Simulation summary

Within RPBE, the Σ25 (430)[001] symmetric tilt CSL boundary in FCC aluminum (remark: the same calculation in r2SCAN missed its lab check) is found to have an excess energy of the grain boundary per unit area of 0.399 J/m2.
A Cl atom (bonded to Si, and to Si of the surface) of intact adsorbed SiMe3Cl on pristine β-Si₃N₄(0001) (0.67 nm⁻² coverage) was studied in r²SCAN on r²SCAN+rVV10 geometries (remark: the surface is metastable, as it has a lower form; at best metastable, as a reacted form is lower), where its initial-state Bader charge of Cl (no core hole) equals -0.76 e, its final-state partial charge on Cl from Bader analysis, including the charge of the core hole equals -0.06 e and its screening electrons gained by the adsorbate with the core hole (Bader count, which overstates charge transfer) equals 0.19.
the aqueous reaction H2O2 + H8OSi4 (SMILES O[SiH]1[SiH2][SiH2][SiH2]1) → H2O + H8O2Si4 (SMILES O[SiH]1O[SiH2][SiH2][SiH2]1) (undissociated molecules at 1 mol/L in pure water, no explicit solvent) was studied in DLPNO-CCSD(T)/CBS//B3LYP-D4 plus ωB97M-V/SMD solvation (remark: checked against only a few measurements), where its ΔG of reaction (25 °C) equals -558.1 kJ mol⁻¹.
Within PBEsol on HSE06 geometries, nitrogen incorporated on the arsenic sublattice neighboring a vacancy on the gallium sublattice in GaAs (charge -1, spin 1, about Cs symmetry, nucleus: As with 4 Ga at 2.45 to 2.48 Å, 4.08 Å from the atom with the most spin, mean of 2 alike) is found to have a CQ(⁷⁵As) of 9.03 MHz and a local spin population from Voronoi analysis of 0.045 electrons.
heavily Al-doped 4H-SiC (P6_3mc) with 6.25% substitution on the C sublattice (3.0×10²¹ cm⁻³) (periodic neutral impurity centers of 3m symmetry, hexagonal site with a first shell of 4 Si, pristine r2SCAN lattice vectors, non-SOC calculation) was studied in LAK on r²SCAN geometries (remark: not checked against measurements; another form is close in energy, and other methods may prefer it), where its band velocity relative to the undoped band's (corrected for the array's band folding, valence band, at the level that one hole per dopant would reach) equals 0.76, its fraction of spectral weight preserved in the unfolded valence band at the energy that one hole per impurity atom would reach equals 64 %, its share of the band on Al (valence band, at the level that one hole per dopant would reach) equals 0.2 % and its share of the band on the replaced atom before doping (valence band, at the level that one hole per dopant would reach) equals 4.6 %.
Ru on Be's site in wurtzite BeO (P63mc) (in the growth that favours it most, with chemical potentials relative to the elements of 0 eV for Ru and -4.16 eV for Be) was studied in r²SCAN with HSE06 band edges (remark: not converged with the cell's size; not checked against measurements), where its energy of formation for net charge +1 with the electron chemical potential at the VBM equals 1.45 eV, its energy of formation for net charge 0 with the electron chemical potential at the VBM equals 5.45 eV, its energy of formation for net charge -1 with the electron chemical potential at the VBM equals 11.16 eV, its energy of formation for net charge -2 with the electron chemical potential at the VBM equals 18.91 eV and its defect formation enthalpy with the Fermi energy at midgap equals 5.45 eV.
the ionizing electron–Ru(CO)₄(PF₃) collision in the gas phase that yields the Ru(CO)₄ cation, a neutral PF₃ fragment and 2 free electrons was studied in ωB97M-V//ωB97X-D3(BJ) (remark: not checked against measurements; far from the other functionals), where its thermodynamic threshold energy at 0 K equals 8.61 eV.
Within r²SCAN, an O atom (bonded to 1 In, 1 Ga and 1 Zn; 2.69 Å from the defect) at an O vacancy (charge 0; the missing O was bonded to 1 Ga and 2 Zn; nearest metals Ga at 1.4 Å, Zn at 1.8 Å, Zn at 1.9 Å, Ga at 2.9 Å and Ga at 3.0 Å) in a-InGaZnO₄ (cooling rate 3 K/ps) (remark: such values missed their lab check; a learned potential made the glass) is found to have a ¹⁷O quadrupole coupling constant (C_Q) of 5.13 MHz and a quadrupole asymmetry parameter η of 0.37.